* wurtzite AlN in P63mc, Ge on Al's site next to interstitial N, charge -1, spin 1/2, about Cs symmetry, nucleus: Al with 4 N at 1.89 to 1.91 Å, 2.72 Å from the atom with the most spin, mean of 2 alike: r2SCAN on HSE06 geometries (remark: this charge is never the stable one; the isotropic part lacks core polarization) isotropic ²⁷Al hyperfine coupling a -12.9 MHz, axial ²⁷Al hyperfine coupling b (A∥ = a + 2b) 2.49 MHz